Calculated properties

We ran r2SCAN meta-GGA on the (101̄0) YMgZn surface (space group No. 189) (Y-terminated, with Zn beneath) and found that its outer atoms move out from slab middle (Y) is -0.20 Å.

We ran HSE06 hybrid DFT on the (010) Mg₃Se₂S surface (space group No. 9) (Mg₂SeS-terminated, with Mg₂SeS beneath, from the bulk band edges) and found that its ionization potential is 6.92 eV.

When the (211) surface of Zr3SnO8 (space group P-43m) (ending in half a plane of O over O, ZrSnO (out of ZrSnO2) and 2 Zr, from the bulk band edges) is calculated with HSE06 hybrid DFT, the ionization potential is 8.70 eV.

We ran r2SCAN meta-GGA on a dilute W solute in titanium trialuminide (space group No. 139) (remark: it replaces Ti) and found that its heat of solution at saturation is -0.10 eV and its change of volume is -4.6 Å³ per solute atom.

We ran r2SCAN meta-GGA on a dilute Te solute in ScPdGe (space group No. 189) (remark: it replaces Ge; with a chemical potential of -1.11 eV for the replaced atom) and found that its heat of solution from its element is -1.10 eV.

When SrHg₂O₂Cl₂ (space group No. 14) is calculated with r²SCAN with HSE06 band edges, the p type limit above valence band is 1.50 eV and the n type limit below conduction band is 0.04 eV.

We ran r²SCAN with HSE06 band edges on F on O's site in Sr9Cu2Zn4O14 (space group C2/m) (site 4i at 0.08 0 0.59, in the growth that favours it most) and found that its formation energy with Fermi level at valence band top (charge +1) is -0.82 eV and its formation energy with Fermi level at valence band top (charge -1) is 5.48 eV.

We ran r2SCAN meta-GGA on the (10-12) surface of Ca3SeS2 (space group P-3m1) (ending in Ca3SeS2 over Ca3SeS2) and found that its outer atoms move out from slab middle (Ca) is -0.08 Å, its outer atoms move out from slab middle (S) is -0.01 Å and its outer atoms move out from slab middle (Se) is 0.12 Å.

We ran r²SCAN with HSE06 band edges on N on O's site in Nd(IO3)3 (space group P21/c) (site 4e at 0.36 0.09 0.95) (remark: further charges may be stable) and found that its unpaired electrons (charge +3) is 0.00, its unpaired electrons (charge +1) is 0.00, its unpaired electrons (charge 0) is 1 and its unpaired electrons (charge -1) is 0.00.

When the (110) Cs₉GaO₄ surface (space group No. 140) (Cs-terminated, with 4 Cs beneath and, on the other side, terminated by 2 Cs, with Cs beneath) is calculated with r²SCAN+rVV10, the mean surface energy is 0.10 J/m² and the mean tensile surface stress averaged over directions is 0.1 N/m.

When Sr₂P (space group No. 164) is calculated with r²SCAN+rVV10, the formation energy is -1.00 eV/atom.

When the (13-1) surface of AgBS2 (space group C2/c) (ending in S over B) is calculated with r²SCAN+rVV10, the outer atoms move out from slab middle (S) is -0.06 Å.

When a Se antisite on the Ge site (Se_Ge) in K₄GeSe₄ (space group No. 218) (site 2a at 0 0 0) is calculated with r²SCAN+rVV10 with HSE06 band edges, the emission width at 300 K (hole capture at charge -1) is 0.54 eV.

When the vanadium self-interstitial in LaV₂O₆(IO₃) (space group No. 57) is calculated with r²SCAN with HSE06 band edges (remark: further charges may be stable), the zero phonon line (electron capture at charge +3) is 2.00 eV, the relaxation energy (electron capture at charge +3) is 0.62 eV, the emission peak if radiative (electron capture at charge +3) is 1.38 eV and the emission width at 300 K (electron capture at charge +3) is 0.49 eV.

We ran r2SCAN meta-GGA on the (112) V₃B₄ surface (space group No. 71) (B-terminated, with VB beneath) and found that its outer atoms move out from slab middle (B) is -0.04 Å.

When H in an interstitial position (Hᵢ) in magnesium sulfide (space group No. 160) is calculated with HSE06 hybrid DFT, the transition level above valence band (+1/-1) is 2.50 eV and the transition level below conduction band (+1/-1) is 2.03 eV.

We ran r²SCAN with HSE06 band edges on calcium thiocyanate (space group No. 15) and found that its n type limit below conduction band is 1.81 eV.

When a substitutional Mn impurity at the Li site (Mn_Li) in LiTbSe₂ (space group No. 166) is calculated with r²SCAN with HSE06 band edges (remark: further charges may be stable), the unpaired electrons (charge +1) is 5.

We ran r2SCAN meta-GGA on the (111) HfRh₃B surface (space group No. 221) (B-terminated, with HfRh₃ beneath and, on the other side, HfRh₃-terminated, with B beneath) and found that its mean surface energy is 2.34 J/m² and its mean tensile surface stress averaged over directions is 2.5 N/m.

We ran r²SCAN+rVV10 with HSE06 band edges on an As vacancy defect (Vac_As) in ordered InAs₀.₅P₀.₅ (space group No. 122) (in the growth that favours it most) (remark: further charges may be stable) and found that its formation energy with Fermi level in mid gap is 1.89 eV.

When a dilute Rh solute in TiTaC2 (space group P4/mmm) is calculated with r2SCAN meta-GGA (remark: it replaces Ti; with a chemical potential of -2.14 eV for the replaced atom), the heat of solution from its element is 2.26 eV.

When a random alloy of NiₓCa₁₋ₓNb₂O₆ (x = 0.5) (space group No. 60) is calculated with r²SCAN+U, the mixing energy is 19.3 meV/atom, the interaction parameter is 0.696 eV per shared site, the net spin moment is 0.11 μB/atom, the density is 5.10 g/cm³ and the volume above Vegard's law is 0.8 %.

We ran r²SCAN+rVV10 with HSE06 band edges on Br on Te's site in pyrite-type MgTe2 (space group Pa-3) and found that its unpaired electrons (charge +1) is 0.00, its unpaired electrons (charge 0) is 1 and its unpaired electrons (charge -1) is 0.00.

When the (110) Cu₂MgSnTe₄ surface (space group No. 121) (Cu₂Te₂-terminated, with MgSnTe₂ beneath and, on the other side, MgSnTe₂-terminated, with Cu₂Te₂ beneath) is calculated with r²SCAN+rVV10, the mean surface energy is 0.53 J/m² and the mean tensile surface stress averaged over directions is 0.5 N/m.